At the r2SCAN+rVV10 level, Sc-doped layered hexagonal AlN (16.7% of cation sites, layers held flat) (0 GPa, Al40Sc8N48 quasirandom supercell, single configuration) shows an a-axis lattice parameter of 3.359 angstrom and a unit-cell dimension along the c axis of 4.212 angstrom.
At the scalar-relativistic r2SCAN level, an isolated pair of neutral Ga and Tl atoms (lowest electronic state found, the interaction energy over the bare nuclei's repulsion) (remark: not checked against measurements) shows a φ(r = 0.35 Å) of 0.0843, a φ(r = 0.4 Å) of 0.0662, a φ(r = 0.45 Å) of 0.0527, a φ(r = 0.5 Å) of 0.0419, a φ(r = 0.6 Å) of 0.0265 and a φ(r = 0.7 Å) of 0.0174.
According to r2SCAN on HSE06 geometries, a Si_N center in β-silicon nitride (#176) (charge 0, spin 1/2, on the N site with 3 Si at a mean 1.73 Å, about C3h symmetry, nucleus: N with 3 Si at 1.71 to 1.74 Å, 3.04 Å from the atom with the most spin, mean of 6 alike) (remark: this charge is never the stable one; in a test radical the isotropic part was over 25% off the all-electron value) has an isotropic hyperfine parameter A_iso of ¹⁴N of 5.26 MHz and an axial part b of the ¹⁴N hyperfine interaction (A∥ = a_iso + 2b) of 0.81 MHz.
According to CCSD(T)//PBE0-D3(BJ), the gas-phase reaction PH2(SiMe3) → PH2 + SiMe3 has a DH_298 (bond dissociation enthalpy) of 312.0 kJ mol⁻¹.
At the PBEsol level, niobium metal (#229) (shear plane (110), shear direction [1-11], remaining stresses zero) (remark: not checked against measurements) shows a shear strain (engineering) at peak stress of 21 %.
At the RPBE on r2SCAN geometries level, Ca substituting for Cu at the (111) coherent twin boundary in copper (#225) (remark: not checked against measurements) shows a ΔE_seg (site adjacent to the fault plane, nearest position, negative = segregation favored) of -0.037 eV.
At the B3LYP-D4/C-PCM level, TS1 for Si–N bond cleavage in Si(OH)3–N(SiH3)2 (silicon nitride cluster model) by NH2O⁻ in water (3 further explicit waters, etchant at 1 mol/L, associative path; at this point: Si-O forms) shows a silicon–nitrogen separation along the bond to the leaving group of 1.742 angstrom, a modulus of the imaginary frequency ωi of 94 1/cm, a length of the partially formed Si-O bond of 2.395 angstrom and a bond angle between the attacking and departing groups of 81 degrees.
At the optB88-vdW//rev-vdW-DF2 level, the reaction SiI2N(CH3)2* → SiIN(CH3)2* + I* on Si-terminated TaSi2(10-12) (remark: not checked against measurements; the surface itself rearranges) shows a reaction energy at infinite separation of the adsorbed species of -0.62 eV.